Simulation summary

the reaction Rh(acac)(cod)* → Rh(acac)* + cod* on Rh(111) (acac: acetylacetonate, cod: 1,5-cyclooctadiene) was studied in r2SCAN+rVV10//rev-vdW-DF2 (remark: the same calculation in rev-vdW-DF2 missed its lab check; the path may rise further; only an estimate, as no saddle converged; the slab's lower magnetic state isn't used), where its activation energy from the adsorbed reactant equals 1.52 eV and its Ea,app (from the gas-phase reactant) equals -1.86 eV. the formation of 2 carbon adatoms from surface-bound C2 on the cobalt/silicon-terminated (110) facet of CoSi2 was studied in RPBE//rev-vdW-DF2 (remark: the surface itself rearranges), where its activation energy from the adsorbed reactant equals 1.69 eV. CH2CHCH2* dissociation to CH2CHCH* + H* on Si-terminated RhSi(011), a MnP-type structure indexed with b < a < c was studied in optB88-vdW//rev-vdW-DF2 (remark: the same calculation in rev-vdW-DF2 missed its lab check), where its activation energy from the adsorbed reactant equals 0.97 eV. Within r2SCAN+rVV10//rev-vdW-DF2, the decomposition of adsorbed Ta(NH2)I to adsorbed Ta(NH2) and adsorbed I on the nitrogen-terminated (10-11) face of ε-TaN (remark: the same calculation in rev-vdW-DF2 missed its lab check) is found to have an activation energy from the adsorbed reactant of 0.19 eV. C2H5* dissociation to CH3CH* + H* at the (110) surface of tungsten was studied in r2SCAN+rVV10//rev-vdW-DF2 (remark: the same calculation in rev-vdW-DF2 missed its lab check), where its activation energy from the adsorbed reactant equals 0.46 eV. Within optB88-vdW//rev-vdW-DF2, the reaction MoO2Br* → MoOBr* + O* on Mo(111) (remark: the same calculation in rev-vdW-DF2 missed its lab check) is found to have an activation energy from the adsorbed reactant of 0.84 eV. the reaction cyclo[C(CH2CH3)(O)CHCHCHCH]* → CH3CH2C(O)CHCHCHCH* on Ir(111) was studied in optB88-vdW//rev-vdW-DF2 (remark: the same calculation in rev-vdW-DF2 missed its lab check), where its activation energy from the adsorbed reactant equals 0.74 eV. the splitting of surface-bound CH3OH into surface-bound CH2OH and H on the ruthenium (0001) surface already carrying 1.9 ethylcyclopentadienyl ligands per square nanometer (1.59 nm² cell) was studied in RPBE//rev-vdW-DF2, where its activation energy from the adsorbed reactant equals 1.27 eV and its reverse activation energy relative to the separately adsorbed products equals 0.95 eV. the reaction CH* → C* + H* on Si-terminated PtSi(011) (axes b < a < c) was studied in RPBE//rev-vdW-DF2 (remark: the surface itself rearranges), where its activation energy from the adsorbed reactant equals 2.21 eV. Within optB88-vdW//rev-vdW-DF2, the reaction SiCH3* → CH3* + Si* on Si-terminated ZrSi2(021) (axes c < a < b) (remark: the same calculation in rev-vdW-DF2 missed its lab check) is found to have an activation energy from the adsorbed reactant of 1.65 eV. cleavage of a bond to I in SiI2N(C(CH3)(NCH3))(CH3)* forming SiIN(C(CH3)(NCH3))(CH3)* and I* on CsCl-type RuSi(110) terminated by a mixed Ru/Si layer was studied in r2SCAN+rVV10//rev-vdW-DF2 (remark: the same calculation in rev-vdW-DF2 missed its lab check; the saddle has no imaginary mode on a rigid slab), where its activation energy from the adsorbed reactant equals 0.30 eV. Within r2SCAN+rVV10//rev-vdW-DF2, Al(CH3)3(ads) → Al(CH3)2(ads) + CH3(ads) on θ-CuAl2(001) (Al-terminated, Cl precoverage 8.2 nm⁻²) (1.46 nm² cell) (remark: the same calculation in rev-vdW-DF2 missed its lab check on clean surfaces' barriers; the surface itself rearranges; the layer rearranges into a higher form than its reference, and a lower one may exist) is found to have an activation energy from the adsorbed reactant of 0.79 eV. Within r2SCAN+rVV10//rev-vdW-DF2, the dissociation of adsorbed SiCl2I2 into adsorbed SiClI2 and Cl on the Ni/Si-terminated NiSi(111) surface (remark: the same calculation in rev-vdW-DF2 missed its lab check; a lower path, on which other bonds change too, may exist; only an estimate, as no saddle converged) is found to have an activation energy from the adsorbed reactant of 0.53 eV and an Ea,app (from the gas-phase reactant) of -0.20 eV. CH2CN* dissociation to CHCN* + H* at the (111) surface of nickel was studied in rev-vdW-DF2 (remark: this method missed its lab check), where its activation energy from the adsorbed reactant equals 0.88 eV. the dissociative step AlH → Al + H with all species adsorbed on Al/Ir-terminated IrAl(110) was studied in RPBE//rev-vdW-DF2 (remark: an earlier saddle may be higher; only an estimate, as no saddle converged), where its activation energy from the adsorbed reactant equals 0.48 eV. the reaction SiF* → F* + Si* on Si-terminated C54-TiSi2(111) precovered with 8.8 Si per nm² (1.36 nm² cell) was studied in rev-vdW-DF2 (remark: this method missed its lab check on clean surfaces' barriers), where its activation energy from the adsorbed reactant equals 1.02 eV, its reverse activation energy relative to the separately adsorbed products equals 0.91 eV and its ΔETS relative to the clean surface (gas-phase reference for both) equals 0.36 eV. Al(N(CH3)2)Cl2* → AlCl2* + N(CH3)2* over the Al/Co-terminated CoAl (110) surface was studied in r2SCAN+rVV10//rev-vdW-DF2 (remark: the same calculation in rev-vdW-DF2 missed its lab check; the slab's lower magnetic state isn't used), where its activation energy from the adsorbed reactant equals 0.35 eV and its Ea,app (from the gas-phase reactant) equals -2.18 eV. Within optB88-vdW//rev-vdW-DF2, the reaction CH3C(CH)CH2* → CH2C(CH)CH2* + H* on Al/Rh-terminated RhAl(110) (remark: the same calculation in rev-vdW-DF2 missed its lab check) is found to have an activation energy from the adsorbed reactant of 0.97 eV. Within rev-vdW-DF2, MoOI2(ads) → MoI2(ads) + O(ads) on Si-terminated Mo3Si(110) (remark: this method missed its lab check; the saddle has no imaginary mode on a rigid slab) is found to have an activation energy from the adsorbed reactant of 0.87 eV. Within rev-vdW-DF2, the reaction ScCp2Cl* → ScCpCl* + (Cp)* on Al/Sc-terminated Al3Sc(111) (remark: this method missed its lab check; DFT didn't follow the whole path) is found to have an activation energy from the adsorbed reactant of 0.22 eV and an Ea,app (from the gas-phase reactant) of -1.17 eV.